| Compound | Space group | Case | Theory | Remark | Result | experiment |
|---|---|---|---|---|---|---|
| AuCs2Br | R-3m, rhombohedral | - | r²SCAN | without LO-TO splitting | ω_max(Γ) 78 1/cm | - |
| CuScSe2 | P-421m, tetragonal | - | optB88-vdW | - | mh* (harmonic average over directions) 0.430 m_e | - |
| NaBrF2 | P63/mmc, hexagonal | at 16 GPa | evGW0@PBEsol | - | calculated band-gap energy 4.20 eV | - |
| GaZn2CsSe4 | I222, orthorhombic | - | HSE | - | calculated band-gap energy 2.72 eV | - |
| GaIn2NSb2 | P3m1, trigonal | (11-20) in-plane biaxial strain of +3%, no out-of-plane cell relaxation | PET-OMat-S (machine-learned potential) | - | strain energy 14.78 meV per atom; mean in-plane stress σ∥ (positive = tensile) 2.691 GPa | - |
| Al2Ga3As2Sb3 | R3m, rhombohedral | - | r2SCAN+D3(BJ) | - | mh* (harmonic average over directions) 0.147 m_e | - |
| stannite Cu2ZnSiTe4 | I-42m | -0.75% uniaxial strain along [110] | HSE | - | calculated smallest valence-to-conduction band gap at the same k-point 1.160 eV; strain energy 0.335 meV per atom; axial stress under uniaxial loading (tensile positive) -0.587 GPa | unstrained Cu2ZnSiTe4 (tetragonal, I-42m): band gap 1.47 eV |
| ordered Ba0.5Sr0.5O2 | Cmmm, orthorhombic | under biaxial strain of -0.5% in the (100) plane | BEEF-vdW | - | strain energy 0.463 meV per atom; mean in-plane stress σ∥ (positive = tensile) -0.656 GPa | - |
| GaPSSe3 | P1 | +1.5% biaxial strain in the (001) plane | GGA-PBEsol | - | atomic volume 24.9 Å³/atom | - |
| CuNiCa2 | Amm2, orthorhombic | - | GGA-PBEsol | - | atomic volume 21.7 Å³/atom | - |
| NiPdTiSi | F-43m, cubic | - | r2SCAN+rVV10 | - | atomic volume 13.2 Å³/atom | - |
| GaAl4P2As3 | I-4m2 | - | r2SCAN+rVV10 | - | atomic volume 21.7 Å³/atom | - |
| Zn3La3Si2Ge | R32, rhombohedral | - | PET-OMAD-S (machine-learned potential) | - | ΔHf -0.64 eV atom⁻¹ | - |
| Al3AgCu2 | P4/mmm, tetragonal | - | r2SCAN+rVV10 | doubtful | ωp ∥ c 7.364 eV; ρλ product along [001] 9.606 10⁻¹⁶ Ω m² | - |
| PdNbGe | P-62m, hexagonal | - | HSE | - | calculated band-gap energy 0.00 eV | - |
| magnesium antimonate | P-31m, trigonal | - | GGA-PBEsol | without LO-TO splitting | ω_max(Γ) 634 1/cm | - |